Calculated properties

Crystal & Space group & Case & Method & Remark & Result \\
\hline
BaAl4S7 & Pmn21 & Cl on S's site, site 2a at 0 0.86 0.52, in the growth that favours it most & r2SCAN with HSE06 band edges & further charges may be stable & ΔH_f (E_F = E_VBM + E_g/2) 0.19 eV \\
Cu2ScGaO4 & P-3m1 & Cu vacancy, in the growth that favours it most & r2SCAN with HSE06 band edges & - & formation energy at the VBM for charge state 0 1.91 eV; formation energy at the VBM for charge state -1 1.98 eV \\
cubic ordered CdTe0.875Se0.125 & F-43m, cubic & point defect V(Se), Δμ at the growth limit of lowest defect ΔH_f & r2SCAN+rVV10 with HSE06 band edges & further charges may be stable & formation energy at the VBM for charge state +2 0.04 eV; formation energy at the VBM for charge state 0 1.71 eV \\
B2 W0.5Mo0.5(100) surface & - & terminated by W over Mo & r²SCAN & - & work function Φ 4.06 eV \\
tetragonal Ga2GeSe & I-42d, tetragonal & point defect Mg(Ga) & r2SCAN with HSE06 band edges & - & acceptor ionization energy (0/1−) 0.29 eV; acceptor level (0/1−) below E_c 0.91 eV \\
monoclinic Ba2Se4Si & P2_1/m, monoclinic & point defect Se(Si) & r2SCAN+rVV10 with HSE06 band edges & further charges may be stable & transition level (2−/4−) above E_v 2.27 eV; transition level (2−/4−) below E_c 0.98 eV \\
rhombohedral CdGaSbSe & R3m, rhombohedral & point defect V(Cd) & r2SCAN+rVV10 with HSE06 band edges & further charges may be stable & no. of unpaired electrons for defect charge -1 1; no. of unpaired electrons for defect charge -2 0.00 \\
tetragonal zinc cyanamide (ZnCN2) & I-42d, tetragonal & point defect V(N) & DD-RSH-CAM & further charges may be stable & transition level (1+/1−) above E_v 4.35 eV; transition level (1+/1−) below E_c 1.95 eV; double acceptor level (1−/2−) above E_v 6.14 eV; double acceptor level (1−/2−) below E_c 0.16 eV \\
monoclinic AsSbTe3(201) surface & C2/m, monoclinic & terminated by Te over Te and As & r2SCAN+rVV10 & - & change in distance of the outermost Te atoms from the slab midplane on relaxation 0.01 Å \\
monoclinic ZrO2 & P21/c & Y on Zr's site & PBE0 & - & acceptor ionization energy (0/1−) 0.86 eV \\
tetragonal ordered InAs0.5P0.5 & I-42d, tetragonal & point defect V(As) & r2SCAN+rVV10 with HSE06 band edges & further charges may be stable & transition level (1+/1−) above E_v 0.75 eV; transition level (1+/1−) below E_c 0.16 eV \\
tetragonal Ca2N2Zn & I4/mmm, tetragonal & point defect H(i) & r2SCAN with HSE06 band edges & - & transition level (1+/1−) above E_v 1.13 eV; transition level (1+/1−) below E_c 0.52 eV \\
Cs2U2O7 & C2/m & (001) surface, ending in Cs over O, from the bulk band edges & r²SCAN & - & valence band maximum below the vacuum level 4.11 eV \\
monoclinic Hf6N5(001) surface & C2/m, monoclinic & terminated by a half layer of N over 3 Hf & r²SCAN & - & work function Φ 4.71 eV \\
M'-type yttrium tantalate(10-1) surface & - & terminated by O over O and YTa & r²SCAN & - & position of filled surface states above the valence band edge 0.61 eV; direction-averaged surface stress (tensile positive) 2.0 N/m \\
Ba3CaIr2O9 & P-3m1 & (0001) surface, ending in half a plane of Ca over Ba & r²SCAN & - & specific surface energy 1.21 J/m^2 \\
tetragonal As4CdGa2Sn(101) surface & I-42m, tetragonal & terminated by a half layer of Cd over As & r2SCAN+rVV10 & - & position of filled surface states above the valence band edge 0.28 eV; direction-averaged surface stress (tensile positive) 0.2 N/m \\
monoclinic Ca2O5Te(100) surface & C2/c, monoclinic & terminated by Ca over 2 O & r²SCAN & - & change in distance of the outermost Ca atoms from the slab midplane on relaxation -0.23 Å \\
monoclinic Cu3S8Ta2Tl3 & C2, monoclinic & point defect Ta(Cu), 4c position, (x, y, z) = (0.13, 0.25, 0.68) & r2SCAN+rVV10 with HSE06 band edges & - & acceptor ionization energy (0/1−) 2.36 eV; acceptor level (0/1−) below E_c 0.26 eV \\
tetragonal ClCsF3Sb(101) surface & I-42m, tetragonal & terminated by a half layer of F over a half layer of F and F & r²SCAN & - & change in distance of the outermost F atoms from the slab midplane on relaxation -0.15 Å \\
gittinsite (CaO7Si2Zr) & - & point defect Zr(Si) & r2SCAN with HSE06 band edges & - & zero-phonon line for electron capture in charge state +1 5.45 eV; relaxation energy for electron capture in charge state +1 1.58 eV; average phonon energy ⟨ħω⟩ for electron trapping at a defect of charge +1 66 meV; lower bound on the electron–phonon coupling strength (Huang–Rhys S) for electron capture at defect charge +1 23.8; classical energy barrier to non-radiative electron capture by the defect in charge state +1 2.38 eV; peak photon energy emitted if electron capture by the +1 charge state is radiative 3.88 eV \\
scheelite-type BaWO4 & I41/a & F on O's site & r2SCAN with HSE06 band edges & - & donor level (1+/0) above E_v 4.26 eV; donor ionization energy (1+/0) 2.06 eV; acceptor ionization energy (0/1−) 4.98 eV; acceptor level (0/1−) below E_c 1.34 eV \\
V2C & Pbcn & (010) surface, ending in V2C over V2C & r²SCAN & - & work function Φ 3.56 eV \\
orthorhombic ordered W0.5Mo0.5O3 & Amm2, orthorhombic & - & r²SCAN & - & ΔE_hull 7 meV atom⁻¹; cohesive energy per atom 6.01 eV/atom; density ρ 5.53 g/cm3; formation enthalpy with spin-orbit coupling -2.176 eV/atom \\